Calculated properties

[DD-PBE0 on HSE06 geometries] wurtzite GaN [P63mc], N on Ga's site, charge -2, spin 1, about C1 symmetry (remark: the state is in doubt; the ground state is unsure): net spin magnetization summed over all Ga sites = 0.18 electrons, net spin magnetization summed over all N sites = 1.82 electrons
[r²SCAN on HSE06 geometries] monoclinic zirconia, Ga replacing Zr next to N replacing O, charge -1, spin 1/2, on the O site with 3 Zr at a mean 2.09 Å, about C1 symmetry (remark: this charge is never the stable one): net spin magnetization summed over all Ga sites = -0.01 electrons, net spin magnetization summed over all N sites = 0.88 electrons, net spin magnetization summed over all O sites = 0.14 electrons, net spin magnetization summed over all Zr sites = -0.01 electrons
[r²SCAN on HSE06 geometries] monoclinic gallium oxide, Mg replacing Ga next to Mg replacing Ga, charge +1, spin 3/2, on the Ga site with 6 O at a mean 2.00 Å and the Ga site with 6 O at a mean 2.00 Å, about C1 symmetry: net spin magnetization summed over all Ga sites = -0.06 electrons, net spin magnetization summed over all Mg sites = -0.01 electrons, net spin magnetization summed over all O sites = 3.08 electrons
[HSE06] zinc-blende gallium phosphide, Te replacing P next to a Ga vacancy, charge -1, spin 1/2, about Cs symmetry: net spin magnetization summed over all Ga sites = 0.07 electrons, net spin magnetization summed over all P sites = 0.91 electrons, net spin magnetization summed over all Te sites = 0.02 electrons
[r²SCAN on HSE06 geometries] periclase (magnesium oxide), Ga replacing Mg next to Li replacing Mg, charge -1, spin 1/2, about C2v symmetry (remark: this charge is never the stable one): net spin magnetization summed over all Ga sites = 0.39 electrons, net spin magnetization summed over all Li sites = 0.00 electrons, net spin magnetization summed over all Mg sites = 0.10 electrons, net spin magnetization summed over all O sites = 0.51 electrons